First-principles data

compound, symmetry, case, method, result
ordered Hf0.5Zr0.5SiC2, P3m1, -, DFT (r2SCAN), computed minimum vertical band gap 1.154 eV
BaPbHf2O6, Pmm2, -, hybrid DFT (HSE06), computed minimum vertical band gap 4.965 eV
Ca2ZnWO6, I4/m, in the Sr2ZnWO6 lattice, hybrid DFT (HSE06), computed minimum vertical band gap 4.507 eV; median optical excitation energy 8.627 eV
BaPdO3, P63mc, -, TASK, computed minimum vertical band gap 2.386 eV
Si2GeC3, Cm, "(100)-plane biaxial strain: +1.6%, cell clamped out of plane", GFN1-xTB (tight binding), computed minimum vertical band gap 2.517 eV
ordered In0.25Ga0.75P0.75As0.25, R3m, -, hybrid DFT (HSE06), computed minimum vertical band gap 1.195 eV
MnRh2S4, Fd-3m, -, vdW-DF2, computed minimum vertical band gap 0.550 eV
YBiO2Se, Cmcm, -, hybrid DFT (HSE06), computed minimum vertical band gap 2.835 eV; hole effective mass (harmonic mean over directions) 0.563 m0